First-principles data

r²SCAN gives TiWO5 in I4mm, no. 107 (remark: doubtful) an effective mass of electrons of 0.41 m0.
GLLB-SC predicts that Si2GeO6 in C222, no. 21 (+2% biaxial strain in the (001) plane, other dimensions held) has an effective mass of electrons of 0.59 m0.
PBEsol predicts that Li2TaNbO6 in R3, no. 146 (-1.2% uniaxial strain along [11-20]) has an effective mass of electrons of 1.08 m0.
PBEsol gives Rb2KVO8 in I-42m, no. 121 an effective mass of electrons of 3.48 m0.
mBJ+SOC gives YSeH in P-6m2 (+1.5% biaxial strain in the (0001) plane, other dimensions held) an effective mass of electrons of 0.32 m0.
PBEsol gives ZrSiC2 in R3m, no. 160 an effective mass of electrons of 0.49 m0.
PBE gives ordered Ge0.1Si0.9 in R3m, no. 160 (+2% uniaxial strain along [1-100]) (remark: doubtful: the k-points may have missed a band edge, or a crossing of bands) an effective mass of electrons of 0.29 m0.
LDA gives TaSbO5 in Pm, no. 6 an effective mass of electrons of 0.49 m0.
PBEsol gives PbAl2HfO6 in P4/mmm, no. 123 (at 2 GPa) an effective mass of electrons of 0.48 m0.
r²SCAN predicts that YAlO3 in P3m1, no. 156 has an effective mass of electrons of 0.41 m0.
GFN1-xTB (tight binding) gives WSeS in P-6m2, no. 187 (-2.25% uniaxial strain along [11-20], other dimensions held) (remark: doubtful) an effective mass of electrons of 0.75 m0.
PBEsol predicts that Li6BiSbO8 in P2 has an effective mass of electrons of 0.64 m0.
r²SCAN+rVV10 gives LaYO3 in P3m1, no. 156 an effective mass of electrons of 0.98 m0.
WC predicts that ScYAl2O6 in P4/mmm (at 20 GPa) has an effective mass of electrons of 0.59 m0.
WC predicts that ordered Ga0.75Al0.25N in P3m1, no. 156 (+1% biaxial strain in the (10-10) plane) has an effective mass of electrons of 0.20 m0.
LAK gives Ca2BiTaO6 in Pmm2, no. 25 an effective mass of electrons of 2.23 m0.
LDA gives 3C-SiC in F-43m (-0.5% uniaxial strain along [001]) (remark: doubtful: the result may have an error that comes from the set-up or the analysis) an effective mass of electrons of 0.30 m0. Experimentally, unstrained SiC (zincblende, F-43m) has an electron mass of 0.31 m_e.
PBE predicts that Sn2HfSiO8 in C2, no. 5 has an effective mass of electrons of 0.72 m0.
mBJ predicts that MgZn3S3Se in R3m, no. 160 (+1% uniaxial strain along [1-100]) has an effective mass of electrons of 0.27 m0.
revPBE predicts that orthorhombic tridymite (SiO2) in C222_1, no. 20 (+3% uniaxial strain along [010]) has an effective mass of electrons of 0.56 m0. As measured, SiO2 (amorphous) has an electron mass of 0.5 m_e (film, tunnelling effective mass, thermally grown thin oxide, Fowler-Nordheim tunnelling).
PBE predicts that monoclinic CsHSO4 (-1% biaxial strain in the (100) plane) has an effective mass of electrons of 0.51 m0.
PBEsol predicts that a 2D sheet of Bi2In2SeTe5 (remark: doubtful) has an effective mass of electrons of 0.31 m0.
GLLB-SC predicts that PbSn3O4 in Cm, no. 8 has an effective mass of electrons of 0.34 m0.
LDA gives γ-P3N5 in Imm2 (-1.2% biaxial strain in the (001) plane) an effective mass of electrons of 0.94 m0.